We ran r2SCAN+rVV10 on tris(cyclopentadienyl)lanthanum adsorbed on a full inhibitor layer of (dimethylamino)trimethylsilane (bound by SiMe3(NMe2) + H* → SiC3H9* + C2H7N; 2.8 per nm²), less one molecule per cell, on amorphous SiO2 with 4.1×10¹⁴ OH/cm² (supercell area of 1.45 nm²) (remark: one patch of a glass that a learned potential made; the slab has a lower form) and found that its shortest distance from the molecule's La to the surface's O is 3.18 Å, its height of the precursor's La above the undisturbed layer's top heavy atom is 0.6 Å and its net Bader charge of the adsorbed molecule is 0.02 e. We ran r2SCAN+rVV10 on tris(cyclopentadienyl)lanthanum adsorbed on a full inhibitor layer of butanethiol (bound by BuSH + OH* → C4H9S* + H2O; 3.3 per nm²), less one molecule per cell, on amorphous HfO2 with 6.7×10¹⁴ OH/cm² (supercell area of 1.19 nm²) (remark: one patch of a glass that a learned potential made) and found that its shortest distance from the molecule's La to the surface's O is 2.63 Å, its height of the precursor's La above the undisturbed layer's top heavy atom is 0.6 Å and its net Bader charge of the adsorbed molecule is 0.00 e.